We ran DFT (PBEsol) on the ordered In0.5Al0.5As0.5Sb0.5(11-20) surface in R3m, rhombohedral (3.9 Å film) and found that its surface energy per unit area is 0.4 J/m2.
When a neutral tungsten-on-selenium antisite defect in NbWS3Se in P3m1, trigonal (24-atom cell) is calculated with rev-vdW-DF2, the mean outward relaxation of the nearest neighbours around the defect is -0.267 angstrom and the maximum host-atom displacement is 0.320 angstrom.
We ran DFT (r2SCAN) on a two-dimensional structure of 1T-TiTe2 in P-3m1, trigonal (1 layer) and found that its density of states within about 0.2 eV of the Fermi energy is 0.414 states/eV per atom.
When HfWO4 in Pmn2_1, orthorhombic is calculated with DFT (PBE), the V/N is 12 Å^3/atom.
When a (110) film of Ac (about 10 Å thick, with Y for the outermost Ac) is calculated with DFT (r2SCAN), the theoretical band-gap energy is 0.0 eV.
We ran PET-OMAD-S (machine-learned potential) on ordered SnS1.5Se0.5 in R-3m, rhombohedral and found that its arithmetic mean of the Voigt and Reuss shear moduli is 26.35 GPa, its modulus of elasticity (Hill average) is 64.66 GPa, its elastic tensor component C11 is 79.36 GPa, its elastic tensor component C12 is 21.35 GPa, its elastic tensor component C13 is 16.99 GPa and its elastic tensor component C33 is 85.54 GPa.
We ran PBE+D3 on Cd2Zn2TeSe3 in Fmm2 (remark: doubtful: it includes the strain energy of another functional's geometry) and found that its E_f is -0.6 eV/atom.
When the Fe2B(101) surface in I4/mcm, tetragonal (7.9 Å film) is calculated with DFT (LDA), the density of states within about 0.2 eV of the Fermi energy is 1.007 states/eV per atom, the spin polarization near EF is -8.55 % and the maximum spin magnetic moment on a single atom is 2.255 μB.